We ran r2SCAN-D4//ωB97X-D3(BJ) on the gas-phase dissociative ionization e⁻ + WF2Cl4 → WFCl4 + F⁺ + 2 e⁻ (remark: not checked against measurements) and found that its thermochemical threshold E$_{th}$(0 K) is 21.83 eV.

When e + CClBr$_2$I → Cl + CBr$_2$I+ + 2e (dissociative ionization, gas phase) is calculated with PBE0-D3(BJ)//ωB97X-D3(BJ), the thermochemical threshold E$_{th}$(0 K) is 10.47 eV.

We ran B2GP-PLYP-D3(BJ)//ωB97X-D3(BJ) on the gas-phase EI fragmentation pathway PtH$_2$ + e⁻ → PtH + H⁺ + 2e⁻ (remark: not checked against measurements; includes a large, rough spin-orbit shift) and found that its thermochemical threshold E$_{th}$(0 K) is 16.57 eV.

We ran CCSD(T)//ωB97X-D3(BJ) on the electron-induced cleavage of a free NiI(NH$_2$) molecule into neutral NiI, the NH$_2$⁺ fragment ion and 2 outgoing electrons (remark: not checked against measurements) and found that its thermochemical threshold E$_{th}$(0 K) is 14.07 eV.

We ran ωB97M-V//ωB97X-D3(BJ) on the gas-phase dissociative electron attachment e⁻ + WF5(NEt2) → WF4(NEt2) + F⁻ (remark: not checked against measurements) and found that its thermochemical threshold E$_{th}$(0 K) is 1.01 eV.

When the gas-phase dissociative electron attachment e⁻ + AlMe(Me-amd) → Al(Me-amd)⁻ + CH3 (Me-amd: N,N'-dimethylacetamidinato) is calculated with ωB97M-V//ωB97X-D3(BJ) (remark: not checked against measurements), the thermochemical threshold E$_{th}$(0 K) is 2.36 eV.

We ran ωB97M-V//ωB97X-D3(BJ) on the gas-phase dissociative ionization e⁻ + TiH3 → TiH2 + H⁺ + 2 e⁻ (remark: not checked against measurements) and found that its thermochemical threshold E$_{th}$(0 K) is 15.98 eV.

When the gas-phase dissociative electron attachment e⁻ + SiCl3(acac) → SiCl3⁻ + acac (acac: acetylacetonato) is calculated with r2SCAN-D4//ωB97X-D3(BJ) (remark: not checked against measurements), the thermochemical threshold E$_{th}$(0 K) is 1.24 eV.

We ran r2SCAN-D4//ωB97X-D3(BJ) on the gas-phase dissociative ionization e⁻ + SnMe2(OH) → SnMe(OH)⁺ + CH3 + 2 e⁻ (remark: not checked against measurements) and found that its thermochemical threshold E$_{th}$(0 K) is 9.27 eV.

When the gas-phase dissociative ionization e⁻ + AlH3(NMe3) → AlH3 + NMe3⁺ + 2 e⁻ is calculated with ωB97M-V//ωB97X-D3(BJ) (remark: not checked against measurements), the thermochemical threshold E$_{th}$(0 K) is 9.09 eV.

When the gas-phase dissociative ionization e⁻ + SiMe2(NH2)2 → SiMe2(NH2)⁺ + NH2 + 2 e⁻ is calculated with PBE0-D3(BJ)//ωB97X-D3(BJ) (remark: not checked against measurements), the thermochemical threshold E$_{th}$(0 K) is 10.21 eV.

We ran B2GP-PLYP-D3(BJ)//ωB97X-D3(BJ) on F atom loss on electron ionization of gaseous Si(CF$_3$)F leaving a rearranged Si(CF$_3$)⁺ cation and 2 free electrons (remark: not checked against measurements) and found that its thermochemical threshold E$_{th}$(0 K) is 12.75 eV.